Simulation summary

compound	symmetry	case	method	remark	result
AlAg₅	P4/mmm	uniaxial strain ε = -1.5% along [100]	EAM (force field)	-	volume 16.9 Å³ per atom
AgBPbO₄	I-4	-	DFT (r2SCAN)	-	density of states within about 0.2 eV of the Fermi level 0.257 states/eV per atom
TlLi₂SbO₄	I-42m	-	HISS+SOC	-	elastic constant C44 -11.61 GPa
Na2LiIrBr6	P-3m1	-	DFT (PBEsol)	-	mean electron mass 0.89 electron masses
ScRbGeCl₆	P312	-2.25% (10-10) biaxial strain	BLYP	-	computed smallest direct gap 3.227 eV
Ga₂In₄As₃Sb₃	P3m1	-	HISS	-	computed band gap 0.00 eV
SrCs₂F₄	I4/mmm	+0.5% (001) biaxial strain	r²SCAN+rVV10+SOC	-	energy relative to the unstrained cell 0.285 meV/atom; mean in-plane stress, positive in tension 0.389 GPa
NiIrSb	P4/nmm	-	DFT (PBEsol)	-	resistivity times mean free path, ρλ (along c) 43.19 10⁻¹⁶ Ω m²
Ca4PoTe3	Pm-3m	-	hybrid DFT (HSE06)	doubtful: it includes the strain energy of another functional's geometry	energy of mixing from CaPo and CaTe in the Fm-3m structure 4.188 meV/atom
AgPtCaSr	C2	-	DFT (PBEsol)	-	volume 25.6 Å³ per atom
AlGa₄BAs₆	P3m1	-	PET-MAD-S 1.6 (machine-learned potential)	-	shear modulus (Hill average) 45.58 GPa; Young's modulus (Hill average) 112.8 GPa; elastic constant C11 134.2 GPa; elastic constant C12 41.01 GPa; elastic constant C13 33.67 GPa; elastic constant C33 159.2 GPa
SrB₂C₂	I4/mcm	-	DFT (PBEsol)	-	bulk modulus 134 GPa